Simulation summary

Calculations on Ca₃Li₂O₆Pu (C2/m, no. 12) with r2SCAN shifted to the HSE06 gap yield a refractive index at long wavelengths of 1.84, an electronic permittivity of 3.40, a refractive index at 589 nm of 1.87, a birefringence at long wavelengths of 0.061, a birefringence at 589 nm of 0.068 and a Abbe number of 43.
With DFT-r2SCAN, we obtain for Cr₄ScZr (I4̄m2, no. 119) a states at the Fermi level of 1.08 per eV per atom.
With DFT-r2SCAN, we obtain for TmRh3B2 (P6/mmm) a volume of 12.9 Å³ per atom.
With DFT-HSE06, we obtain for AuH₄LiRb₂ (Fddd, no. 70) a calculated band gap of 2.95 eV.
Calculations on Ca8RhIn2 (C2/m) with DFT-r2SCAN yield an elastic constant (C44) of 16.8 GPa, an elastic constant (C55) of 11.7 GPa, an elastic constant (C66) of 18.7 GPa, an elastic constant (C15) of -1.9 GPa, an elastic constant (C25) of 4.1 GPa and an elastic constant (C35) of -4.3 GPa.
With r2SCAN+rVV10, we obtain for AgCu2TeSe4 (I-42m) a nearest neighbours (Cu–Se) of 2.38 Å, a nearest neighbours (Ag–Se) of 2.62 Å and a nearest neighbours (Te–Se) of 2.69 Å.
Calculations on Ba₄InPd (C2/c, no. 15) with DFT-r2SCAN yield a states at the Fermi level of 0.63 per eV per atom.
Calculations on CaO₁₂Tl₄U₃ (Im3̄m, no. 229) with DFT-r2SCAN yield a mean Bader charge (Tl) of 0.77 e, a mean Bader charge (Ca) of 1.65 e, a mean Bader charge (U) of 2.99 e and a mean Bader charge (O) of -1.14 e.
Calculations on Fr₃KO₆Te₂ (P3̄m1, no. 164) with r2SCAN+rVV10 yield a nearest neighbours (Te–O) of 1.86 Å, a nearest neighbours (K–O) of 2.74 Å and a nearest neighbours (Fr–O) of 3.15 Å.
Calculations on Cu₂Pt₄Rh₃ (C2/m, no. 12) with DFT-r2SCAN yield a nearest neighbours (Rh–Cu) of 2.67 Å, a nearest neighbours (Rh–Rh) of 2.67 Å, a nearest neighbours (Pt–Cu) of 2.69 Å and a nearest neighbours (Rh–Pt) of 2.69 Å.
With DFT-r2SCAN, we obtain for In₅La₂Pd₃ (Cmc2₁, no. 36) a states at the Fermi level per eV per atom of its element (La 5d) of 0.79, a states at the Fermi level per eV per atom of its element (La 4f) of 0.098, a states at the Fermi level per eV per atom of its element (Pd 4d) of 0.19, a states at the Fermi level per eV per atom of its element (In 5s) of 0.062 and a states at the Fermi level per eV per atom of its element (In 5p) of 0.49.
With r2SCAN+rVV10, we obtain for Bi₂In₂Sn₅ (C2/m, no. 12) a quadrupole coupling size (Bi) of 64.8 MHz and a highest NQR line (Bi) of 10.7 MHz.
With DFT-r2SCAN, we obtain for La₄NiRu₂ (Fdd2, no. 43) a states at the Fermi level per eV per atom of its element (La 5d) of 0.60, a states at the Fermi level per eV per atom of its element (La 4f) of 0.058, a states at the Fermi level per eV per atom of its element (Ni 3d) of 0.23 and a states at the Fermi level per eV per atom of its element (Ru 4d) of 0.41.
Calculations on Al₃AuLa₂ (P6₃/mmc, no. 194) with DFT-r2SCAN yield an electrons per atom (filled shells, Al 3p) of 2.1 and a band centre from the Fermi level (filled shells, Al 3p) of -2.72 eV.
Calculations on Al₃AuLa₂Pt₄ (P4̄m2, no. 115) with DFT-r2SCAN yield a states at Fermi level with spin-orbit coupling of 0.42 per eV per atom.
With DFT-r2SCAN, we obtain for Al₂B₂O₇Ra (R32, no. 155) a field gradient Vzz (Ra) of 3.18 ×10²¹ V/m², a field gradient's asymmetry (Ra) of 0.00, a field gradient Vzz (Al) of -2.77 ×10²¹ V/m², a field gradient's asymmetry (Al) of 0.00, a quadrupole coupling size (Al) of 9.81 MHz and a highest NQR line (Al) of 2.94 MHz.